DD-PBE0 on r2SCAN geometries run on excess Rh atom dissolved in fluorosilicate glass (SiOF) at 7% F, defect charge -1, EF at mid-gap, mean over cells (lowest-energy site in each) (remark: not checked against measurements; the glass is a bond-switching model) finished: insertion energy relative to an isolated Rh atom = 2.60 eV
PBEsol on rescaled r2SCAN geometries run on cubic W (wolfram) in Pm-3n, O at an interstitial site, lowest-energy site, O coordinated by 5 W, relative to gas-phase O2 (remark: the same calculation in r2SCAN missed its lab check on heats of solution) finished: solution energy without ZPE correction = -0.60 eV, solution energy including r2SCAN zero-point energy = -0.54 eV
r2SCAN+rVV10 run on amorphous SiO2 with one OH group to six Si (modelled as Si36O75H6), one CH4 molecule, at one cell's lowest site, centred 3 Å from the nearest atom of the undisturbed glass, closest contact H to O 2.53 Å (remark: not checked against measurements; the glass is a bond-switching model) finished: binding energy of the dissolved species in the host (free gas as zero, negative if bound) = -0.29 eV, zero-point vibrational energy (ZPVE) correction to the solution energy = 0.06 eV
r2SCAN+rVV10 run on amorphous SiOCN with 11% H (modelled as Si40O40N18C10H14), one CO2 molecule, at one cell's lowest site, centred 2.85 Å from the nearest atom of the undisturbed glass, closest contact O to H 2.18 Å (remark: not checked against measurements; the glass is a bond-switching model; for the intact gas, which may also react with the glass) finished: binding energy of the dissolved species in the host (free gas as zero, negative if bound) = -0.54 eV, zero-point vibrational energy (ZPVE) correction to the solution energy = 0.03 eV
PBEsol on r2SCAN geometries run on hexagonal Ti5Si3 (pentatitanium trisilicide) in P63/mcm, Mo substitutional on Ti, lowest-energy inequivalent site (remark: not checked against measurements) finished: solution energy of Mo relative to bulk Mo and bulk Ti = 0.15 eV
rev-vdW-DF2 on r2SCAN+rVV10 geometries run on B/P co-doped amorphous silica (3 B and 2 P per 14 Si, Si28B6P4O75 supercell), one He atom, lowest-energy site in one cell, centered 2.98 Å from the nearest atom of the pristine glass, shortest contact He–O 2.98 Å (remark: not checked against measurements; the glass is a bond-switching model) finished: binding energy of the dissolved species in the host (free gas as zero, negative if bound) = -0.05 eV
r2SCAN run on cubic Ta (tantalum metal) in Im-3m, F at an interstitial site, lowest-energy site, F coordinated by 6 Ta, relative to gas-phase F2 (remark: not checked against measurements) finished: solution energy without ZPE correction = -1.86 eV, E_sol (with ZPE) = -1.84 eV
HSE06 on r2SCAN geometries run on single interstitial Rh atom in a-Si3N4, defect charge 0, energetically preferred site of each cell, arithmetic mean over cells (remark: not checked against measurements; a learned potential made the glass; the guest binds to a flaw of the glass in some cells) finished: insertion energy relative to an isolated Rh atom = -3.20 eV
PBE0-D3(BJ) on r2SCAN+rVV10 geometries run on hydrogenated amorphous silicon carbonitride (SiCN:H) with 21% H (modelled as Si46N32C26H28), one Cl2 molecule, at one cell's lowest site, centred 1.98 Å from the nearest atom of the undisturbed glass, closest contact Cl to H 2.28 Å (remark: not checked against measurements; the glass is a bond-switching model; for the intact gas, which may also react with the glass) finished: binding energy of the dissolved species in the host (free gas as zero, negative if bound) = -0.43 eV
r2SCAN+rVV10 run on a-SiO2 after densification, one He atom, lowest-energy site in one cell, centered 2.86 Å from the nearest atom of the pristine glass, shortest contact He–O 2.87 Å (remark: not checked against measurements; the glass is a bond-switching model) finished: binding energy of the dissolved species in the host (free gas as zero, negative if bound) = -0.03 eV, zero-point vibrational energy (ZPVE) correction to the solution energy = 0.02 eV
r2SCAN+rVV10 on r2SCAN geometries run on isolated Al atom dissolved in a-SiOₓ of composition x = 1.5, defect charge +2, EF at mid-gap, mean over cells (lowest-energy site in each) (remark: not checked against measurements; the glass is a bond-switching model; charge or spin leaves the guest in some cells) finished: solution energy relative to bulk Al = 3.57 eV, insertion energy relative to an isolated Al atom = -0.17 eV
rev-vdW-DF2 on r2SCAN+rVV10 geometries run on methylated silica glass (SiCOH) with equal numbers of methyl groups and Si atoms (simulation cell Si22C22O33H66), one CO2 molecule, lowest-energy site in one cell, centered 2.42 Å from the nearest atom of the pristine glass, shortest contact O–H 2.48 Å (remark: not checked against measurements; the glass is a bond-switching model) finished: binding energy of the dissolved species in the host (free gas as zero, negative if bound) = -0.32 eV
r2SCAN+rVV10 on rescaled r2SCAN geometries run on hexagonal TiB2 (titanium diboride) in P6/mmm, one O atom captured by the B monovacancy, O coordinated by 1 B, vacancy formation energy included, O referenced to gas-phase O2 and removed B to elemental B (remark: not checked against measurements) finished: solution energy without ZPE correction = 2.38 eV, solution energy including r2SCAN zero-point energy = 2.43 eV
r2SCAN+rVV10 on r2SCAN geometries run on single interstitial Mo atom in a-Ta2O5, defect charge 0, energetically preferred site of each cell, arithmetic mean over cells (remark: not checked against measurements; a learned potential made the glass) finished: solution energy relative to bulk Mo = 2.46 eV, insertion energy relative to an isolated Mo atom = -3.52 eV
r2SCAN+rVV10 on rescaled r2SCAN geometries run on cubic Pt (platinum) in Fm-3m, N bound to a monovacancy, vacancy creation plus N insertion from a N2 gas reservoir, N–Pt coordination number 4 (remark: not checked against measurements; run without spin, though r2SCAN would give the crystal moments; a site further from the vacancy may bind it more) finished: solution energy without ZPE correction = 2.55 eV, solution energy including r2SCAN zero-point energy = 2.60 eV
r2SCAN run on cubic IrAl in Pm-3m, Cl at an interstitial site, most favorable position, Cl surrounded by 2 Al and 2 Ir atoms, supplied by HCl decomposition with H2 evolution (remark: not checked against measurements; the real crystal is probably full of vacancies, unlike this ideal one; the small cell strains the interstitial, raising its energy) finished: solution energy without ZPE correction = 9.51 eV, E_sol (with ZPE) = 9.54 eV